First-principles data

| compound | symmetry | system | method | remark | result |
|---|---|---|---|---|---|
| PdF4 | #43 | at 300 K | r²SCAN | - | grain-interior phonon thermal conductivity parallel to a at 100 nm grain size 3.0 W/(m·K); κ_L ∥ b (within one 100 nm grain) 3.8 W/(m·K); lattice thermal conductivity along the c axis within a single 100 nm grain 1.9 W/(m·K) |
| Ba6ZnRu2O12 | #12 | at 300 K | r²SCAN | - | a-axis phonon thermal conductivity κ_ph 3.5 W/(m·K); lattice contribution to the b-axis thermal conductivity 4.0 W/(m·K); κ_L along c 3.8 W/(m·K) |
| MgNi3F8 | #166 | - | r2SCAN+U+rVV10 | - | average Mg vibrational frequency ω_av 330 cm⁻¹; average Ni vibrational frequency ω_av 232 cm⁻¹; average F vibrational frequency ω_av 330 cm⁻¹ |
| Y2Se3 | Fddd | at 600 K | r2SCAN+rVV10 | - | a-axis phonon thermal conductivity κ_ph 1.9 W/(m·K); lattice contribution to the b-axis thermal conductivity 1.8 W/(m·K); κ_L along c 1.8 W/(m·K) |
| Cs3Bi | #225 | CB electrons | HSE06 + spin-orbit coupling | - | thermopower S with 1e+18 carriers/cm³ at 600 K -329 μV/K; thermopower S with 1e+19 carriers/cm³ at 600 K -159 μV/K; thermopower S with 1e+20 carriers/cm³ at 600 K -52 μV/K |
| CrTiF6 | #2 | - | r2SCAN+U | - | Cr a-axis RMS displacement at 298 K 0.076 angstrom; u_rms(Cr) along b at 298 K 0.075 angstrom; u_rms of Cr along c at 298 K 0.072 angstrom; Ti a-axis RMS displacement at 298 K 0.078 angstrom; u_rms(Ti) along b at 298 K 0.077 angstrom; u_rms of Ti along c at 298 K 0.072 angstrom |
| SrLaMgTaO6 | Pc | - | r²SCAN | - | average on-site force constant of Sr 120 N/m; average on-site force constant of La 174 N/m; average on-site force constant of Mg 170 N/m; average on-site force constant of Ta 520 N/m; average on-site force constant of O 190 N/m |
| InAsO4·H2O | P-1 | - | HSE | - | ε_inf 2.99; n 1.73; birefringence Δn 0.033; sub-bandgap reflectance 0.072; electronic polarisability 9.44 Å³ per formula unit |
| Sc2AlMoO6 | #146 | - | r2SCAN+U and HSE06 | signs depend on the cell's orientation | piezoelectric stress coefficient e11 0.01 C/m²; piezoelectric stress coefficient e14 -0.04 C/m²; piezoelectric stress coefficient e15 -0.23 C/m²; piezoelectric stress coefficient e22 -0.20 C/m²; piezoelectric stress coefficient e31 0.07 C/m²; piezoelectric stress coefficient e33 0.93 C/m² |
| BaPr2ZnO5 | #140 | - | HSE | - | ε_inf 4.17; n 2.04; birefringence Δn 0.023; sub-bandgap reflectance 0.117; electronic polarisability 16.6 Å³ per formula unit |
| marcasite-type RuTe2 | #58 | CB electrons | HSE06 + spin-orbit coupling | - | peak relaxation-time-normalized power factor at 300 K 33 ×10¹⁰ W/(m K² s); peak relaxation-time-normalized power factor at 600 K 84 ×10¹⁰ W/(m K² s); peak relaxation-time-normalized power factor at 900 K 120 ×10¹⁰ W/(m K² s) |
| Ag2Al2TeSe3 | #5 | - | r2SCAN and r2SCAN+rVV10 | - | highest linear electro-optical (Pockels) coefficient 3.53 pm/V; largest product of the cubed refractive index and the Pockels coefficient 59.5 pm/V; maximum electro-optic figure of merit n³r/ε (ε along the field) 6.73 pm/V |